[r2SCAN] Cu8As (space group I4/mmm), (110) surface, 10.8 Å film: work function Φ = 4.60 eV
[v2-sregTM] La₃Au₂Si₄ (space group No. 12), (110) surface plane, 7.9 Å thick film: work function Φ = 3.26 eV
[HSE06] Ni₂Sn₃, (0001) slab, thickness ~11 Å, Co replacing the outermost Ni atoms (remark: doubtful): work function Φ = 3.90 eV
[HSEsol] BaRuIrAs2, (100) film, about 8 Å thick: work function Φ = 4.05 eV
[PBEsol] Cu₂SnS₃ (space group No. 43), (010) surface plane, 17.1 Å thick film: work function Φ = 4.92 eV
[HSE06] HfTeSe4, Br substituting for Se (next to 2 Hf and 1 Te) in a sheet, 1 in 24: work function Φ = 4.67 eV
[PBEsol] InCrO₃ (space group No. 62), (001) surface plane, 5.2 Å thick film (remark: not the ground state): work function Φ = 4.57 eV
[HSE06] Zr2Ni2GeSb (space group I-42d), (110) surface, 4.2 Å film: work function Φ = 3.79 eV
[r2SCAN] PtSbAs (space group No. 14), (010) surface plane, 9.4 Å thick film: work function Φ = 4.94 eV
[HSE06] Sc₃NiCu₂ (space group No. 65), (010) surface plane, 13.4 Å thick film: work function Φ = 3.44 eV
[PBEsol] BaSr₄Ca (space group No. 123), (101) surface plane, 13.3 Å thick film: work function Φ = 2.54 eV
[PBEsol] TaSe₂, Sb atom occupying a Ta lattice site (Sb(Ta)) in a sheet, 1 out of 12: work function Φ = 5.46 eV
[BEEF-vdW] NiCu₂Zn₃ (space group No. 164), (10-10) surface plane, 7.1 Å thick film: work function Φ = 4.73 eV
[HISS+SOC] BaAuNiSn₂ (space group No. 129), (100) surface plane, 9.4 Å thick film: work function Φ = 3.78 eV
[r2SCAN+SOC] La₄RhIn (space group No. 15), (001) surface plane, 11.2 Å thick film: work function Φ = 2.67 eV
[BEEF-vdW] MgTiCuIn (space group No. 99), (110) surface plane, 8.5 Å thick film: work function Φ = 4.18 eV
[optPBE-vdW] Mg₂Pd₃Sn₂ (space group No. 160), (11-20) surface plane, 9.0 Å thick film: work function Φ = 4.33 eV
[vdW-DF-cx] IrPt₂ (space group No. 164), (10-10) surface plane, 21.5 Å thick film: work function Φ = 5.68 eV
[r2SCAN] Pt4Ni5 (space group I4/mmm), (100) surface, 15.6 Å film: work function Φ = 4.77 eV
[vdW-DF-cx] CrB-type HfAl (space group Cmcm), (110) surface, 9.3 Å film: work function Φ = 3.30 eV
[r2SCAN+rVV10] Zr₃FeAl₃Si₂ (space group No. 189), (10-10) surface plane, 22.8 Å thick film: work function Φ = 3.68 eV
[rev-vdW-DF2] Nb3Te2 (space group I4/mmm), sheet, 2 layers: work function Φ = 4.05 eV
[rev-vdW-DF2] PdPtSb₂ (space group No. 164), (10-10) surface plane, 7.1 Å thick film: work function Φ = 4.67 eV
[HSE06] Sr₄Mg₃Zn₂ (space group No. 12), (110) surface plane, 12.8 Å thick film: work function Φ = 2.56 eV
[SOGGA] Cu₆Zn₅Al (space group No. 65), (010) surface plane, 12.6 Å thick film: work function Φ = 4.77 eV
[r2SCAN+SOC] YCuP (space group I41md), (110) surface, 6.9 Å film: work function Φ = 3.36 eV
[r2SCAN] Sc₂BiSe (space group No. 166), (10-10) surface plane, 3.4 Å thick film: work function Φ = 4.03 eV
[HSE06] CaNi2In2 (space group I4/mmm), (100) surface, 8.6 Å film: work function Φ = 3.87 eV
[HISS] VPt₂S₄Te₂ (space group No. 12), 2D form, 1 layer thick (remark: doubtful: the cells may differ in a second way, such as a distortion that only some of them made, so their differences needn't come from the stated change): work function Φ = 5.50 eV
[PBEsol] Ti2Cr2CN3 (space group R-3m), (11-20) surface, 5.9 Å film (remark: doubtful): work function Φ = 4.04 eV
[vdW-DF2] Ti₄GeC₂Bi (space group No. 187), (11-20) surface plane, 7.9 Å thick film: work function Φ = 4.24 eV
[r2SCAN+SOC] KAgInCl₆ (space group No. 5), (100) surface plane, 3.5 Å thick film: work function Φ = 6.36 eV